Simulation summary

Q: What does r2SCAN on HSE06 geometries give for the Sc$_\text{Hf}$-Zr$_\text{Hf}$ associate in monoclinic HfO$_{2}$ (charge +1, spin 1, about C1 symmetry, nucleus: Sc with 7 O at 2.11 to 2.21 Å, part of the defect, 2.16 Å from the atom with the most spin) (remark: not checked against measurements; the sign means little, as η is near 1)?
A: The C$_{Q}$(⁴⁵Sc) is 8.54 MHz.

Task: estimate the RPBE on rescaled r2SCAN geometries result for a freestanding 2.92 nm (110) film of PtAl$_{2}$ [Fm$\bar{3}$m] (14 atomic layers, 300 K, current along [1-10]) (remark: not checked against measurements).
Answer: Sharvin conductance per unit width with E$_{F}$ shifted by -0.2 eV 25.6 G₀/nm, Sharvin conductance per unit width with E$_{F}$ shifted by -0.1 eV 26.1 G₀/nm, Sharvin conductance per unit width with E$_{F}$ shifted by +0.1 eV 25.7 G₀/nm and Sharvin conductance per unit width with E$_{F}$ shifted by +0.2 eV 26.6 G₀/nm

Task: estimate the PW6B95-D3(BJ)//ωB97X-D3(BJ) result for the ScCl$_{3}$···CH$_{3}$CH$_{2}$OH precursor complex on the gas-phase protolysis pathway to Sc(CH$_{3}$CH$_{2}$O)Cl$_{2}$ + HCl (singlet) (remark: not checked against measurements).
Answer: H(298 K) − ΣH(free reactants, 298 K) -140.9 kJ/mol

Task: estimate the transition-state theory on RPBE//r2SCAN+rVV10 result for the reaction N-SiF3* + NH3 → N-SiF2(NH2)* + HF (co-reactant's ligand exchange; following N-H* + SiF4 → N-SiF3* + HF; the grafted Si is bonded to one NH of the surface) on (0001) face of β-Si$_{3}$N$_{4}$ bearing 6.0 NH$_{2}$ and 6.0 NH per 100 Å² (1.50 nm² cell) (remark: r2SCAN+rVV10 missed its lab check on barriers; the products lie above the transition state).
Answer: log_10 r for barrier crossing from the gas phase (r in s⁻¹ per unoccupied site, p = 1 Torr, T = 100 °C) -8.8, log_10 r for barrier crossing from the gas phase (r in s⁻¹ per unoccupied site, p = 1 Torr, T = 200 °C) -6.7, log_10 r for barrier crossing from the gas phase (r in s⁻¹ per unoccupied site, p = 1 Torr, T = 300 °C) -5.3 and log_10 r for barrier crossing from the gas phase (r in s⁻¹ per unoccupied site, p = 1 Torr, T = 400 °C) -4.3

Task: estimate the HSE06 ΔSCF on r2SCAN geometries result for the Be$_\text{Si}$-S$_\text{C}$ associate in 4H-SiC (4H polytype, charge 0, on the C site with 4 Si at 1.89 Å and the Si site with 4 C at 1.89 to 1.90 Å, atom: Si with 3 C at 1.84 Å and 1 S at 2.17 Å, 2.2 Å from the defect) (remark: such values missed their lab check; the frozen core may make Si's shifts 10 to 20% too large).
Answer: Si 2p binding energy shift with respect to the corresponding site in the pristine bulk 0.62 eV and Si 2p core-level binding energy shift relative to the average over Si sites in the perfect crystal 0.60 eV

Q: What does ωB97X-D3(BJ) give for the reaction of SiH₂I₂ with (CH₃)₂NNH₂ to form SiHI₂NHN(CH₃)₂ and H₂ in the gas phase?
A: The singlet TS entropy relative to isolated reactants (T = 298 K, p = 1 bar) is -182.8 J/(mol K) and the ZPE contribution to ΔH‡ relative to the separated reactants on the singlet surface is -7.1 kJ/mol.

Task: estimate the r2SCAN+rVV10//rev-vdW-DF2 result for Ru(Me-amd)2(CO)2 adsorbed on Ru(10-15) precovered with 5.9 Al per nm² (1.69 nm² cell, Me-amd: N,N'-dimethylacetamidinate) (remark: the same calculation in rev-vdW-DF2 missed its lab check on clean surfaces).
Answer: energy of adsorption (negative = exothermic) -4.72 eV

Q: What does HSE06 on r2SCAN geometries give for the F-43m AlP host with cadmium incorporated at 3.12% of the aluminum lattice positions (7.6×10²⁰ cm⁻³) (periodic array of neutral dopants, at the undoped r2SCAN lattice, no spin-orbit coupling) (remark: this method missed its lab check)?
A: The theoretical shift in bandgap energy from the undoped to the doped crystal (host-like band edges) is -0.127 eV.

Q: What does r2SCAN+rVV10 give for the band of the Si-O stretch of O bonded to Hf and Si (mixed with the Hf-O stretch of O bonded to Hf and Si; one mode per cell) at the reacting site after the step O-HfCl3* + H → O-HfCl2* + HCl (earlier: HfCl4 binds at O-H and loses Cl as HCl) on (101)-oriented alpha-cristobalite SiO$_{2}$ with 4.9 Q3 Si-OH surface sites per nm² (1.6 nm² cell) (remark: such values missed their lab check in r2SCAN+rVV10; the product may have lower forms)?
A: The band position (harmonic approximation) is 1040 cm⁻¹ and the harmonic wavenumber with deuterium substituted for hydrogen is 1044 cm⁻¹.

Q: What does r2SCAN meta-GGA give for Au$_\text{Li}$ in ferroelectric LiTaO$_{3}$ (remark: this charge state isn't settled)?
A: The d$_{NN}$(Au–O) at q = +2 is 2.15 Å and the displacement of Au from the lattice site in charge state +2 is 0.08 Å.

Q: What does HSE06 ΔSCF on r2SCAN geometries give for the F$_\text{O}$-F$_\text{O}$ associate in wurtzite BeO (charge 0, atom: F with 3 Be at 1.53 to 1.85 Å, part of the defect) (remark: such values missed their lab check, which had only other elements)?
A: The F 1s core-level shift with respect to F_O in the +1 charge state is -2.39 eV.

Q: What does RPBE ΔSCF on r2SCAN+rVV10 geometries give for an O atom (in C11H10Co2O5; bonded to C, and to Ti of the surface; O-C 1.19 Å, O-surface Ti 2.28 Å; one of 3 alike) of the adsorbed product of the step CCTBA → CO* + C11H10Co2O5* (CCTBA dissociates at its Co-C bond) on clean TiN(100) slab (coverage 0.86 per nm²) (remark: its lab check passed, but had no case like this; the product may have lower forms)?
A: The O 1s core-level binding energy relative to E$_{F}$ (calibrated against one experimental peak) is 532.83 eV.